First-principles data

- thermal ALD of NbSi2 on Si-terminated NbSi2(10-12) from NbH3Cp2, then Si2H6, doses: 10 Pa for 2 s then 100 Pa for 10 s, with 5 s purges: a mean-field microkinetic model on RPBE//rev-vdW-DF2 (worse than guessing on published processes) (remark: this model missed its lab check; the model has no sink for the precursor's carbon, so any that stays limits growth; saturation is unsure, as dense layers rebuild the surface; no growth of NbSi2; that may be false, as this functional puts deposition too far uphill) net growth per cycle (GPC) of Nb at 100 °C 0.00 atoms/nm², net growth per cycle (GPC) of Si at 100 °C 0.00 atoms/nm², net growth per cycle (GPC) of Nb at 200 °C 0.00 atoms/nm², net growth per cycle (GPC) of Si at 200 °C 0.00 atoms/nm², net growth per cycle (GPC) of Nb at 300 °C 0.00 atoms/nm², net growth per cycle (GPC) of Si at 300 °C 0.00 atoms/nm²